1. Nb3TaC4 in R-3m: PET-OMat-S (machine-learned potential) (remark: without LO-TO splitting) maximum zone-center phonon frequency (no LO-TO splitting) 638 1/cm
2. Zr3TiS4Se4 in P3m1: PET-MAD-S 1.6+D3(BJ) (machine-learned potential) (remark: without LO-TO splitting) maximum zone-center phonon frequency (no LO-TO splitting) 331 1/cm
3. Ta3GeO8 in I-42m, no. 121: PBEsol (remark: without LO-TO splitting) maximum zone-center phonon frequency (no LO-TO splitting) 743 1/cm
4. InBN2 in P-6m2, no. 187: rev-vdW-DF2 (remark: without LO-TO splitting) maximum zone-center phonon frequency (no LO-TO splitting) 875 1/cm